First-principles data

When the (110) surface of SnGe3 in Imm2, No. 44 (H-passivated thin film, t = 11.9 Å) is calculated with PET-MAD-S 1.6 (machine-learned potential), the surface energy referenced to the bulk and molecular H2 is 0.539 J/m^2.
We ran MACE-MPA-0 (machine-learned potential) on the (001) surface of SiSn in Pnnm, No. 58 (H-passivated thin film, t = 10.6 Å) and found that its surface energy referenced to the bulk and molecular H2 is 0.209 J/m^2.
We ran N12 on the (311) surface of silicon (H-passivated thin film, t = 6.6 Å) and found that its surface energy referenced to the bulk and molecular H2 is 0.489 J/m^2.